Simulation summary

We ran HSE06+D3 on orthorhombic AuCdCuSiTe4 (P222, No. 16) and found that its calculated E_gap is 0.4 eV.
When Lu4Zr3O12 (P-1) is calculated with HSE, the calculated E_gap is 5.8 eV.
We ran DD-RSH-CAM with spin-orbit coupling on RbLaIn4I8 (I-4) and found that its calculated E_gap is 3.2 eV.
When triclinic Ru2MgO8 (P1, No. 1) is calculated with HSE, the calculated E_gap is 0.6 eV.
We ran HSE on B6TeO12 (R-3) and found that its calculated E_gap is 5.8 eV.
We ran HSE on SbSe (Cmce) and found that its calculated E_gap is 0.6 eV.
We ran r²SCAN on tetragonal Ag3SrSF (I4/mmm, No. 139) (spin-unpolarized) and found that its calculated E_gap is 0.0 eV.
When orthorhombic In2ZnCsP3 (Ama2, No. 40) is calculated with HSE, the calculated E_gap is 1.2 eV.
We ran G0W0 with spin-orbit coupling on triclinic ordered LiW2O4I1.5Br3.5 (P-1, No. 2) and found that its calculated E_gap is 1.2 eV.
We ran r²SCAN on orthorhombic Sn4CuNi4Ti3Sc2Sb (Imm2, No. 44) and found that its calculated E_gap is 0.3 eV.
When cubic MnMgLaH6 (F-43m, No. 216) is calculated with HSE, the calculated E_gap is 3.3 eV.
When Sc6SiN4 (I4/mmm) is calculated with GGA-PBEsol, the calculated E_gap is 0.0 eV.
When rhombohedral SnSrSe2 (R-3m, No. 166) is calculated with HSE, the calculated E_gap is 1.6 eV.
We ran HSE on cubic palladium diselenide (Pa-3, No. 205) and found that its calculated E_gap is 0.0 eV. In experiments on PdSe2 (Pbca), the band gap is 0.4 eV (thermal gap).
When monoclinic lead(II) zirconate (P21/c, No. 14) is calculated with HSE, the calculated E_gap is 3.9 eV.
When orthorhombic Bi2CaBa2 (Pnma, No. 62) is calculated with G0W0 with spin-orbit coupling, the calculated E_gap is 0.6 eV.
We ran DD-RSH-CAM with spin-orbit coupling on CaGa2Ge2As2 (R-3m) and found that its calculated E_gap is 0.5 eV.
When hexagonal antiperovskite Ba3SbN (P63/mmc, No. 194) is calculated with HSE, the calculated E_gap is 1.4 eV.
We ran r²SCAN on orthorhombic HgCsCl3 (Pnma, No. 62) and found that its calculated E_gap is 2.8 eV.
We ran HSE06 with spin-orbit coupling on orthorhombic GaInHgTe4 (P212121, No. 19) and found that its calculated E_gap is 0.9 eV.
We ran HSE on tetragonal HfBi2O4S (P4/mmm, No. 123) and found that its calculated E_gap is 1.6 eV.
We ran HSE on triclinic W4Sc3CoY4O24 (P1, No. 1) and found that its calculated E_gap is 3.5 eV.
When BaSn2S2 (P-3m1) is calculated with HSE, the calculated E_gap is 0.0 eV.
When Hg3ZnS4 (I-42m) is calculated with HSE, the calculated E_gap is 1.0 eV.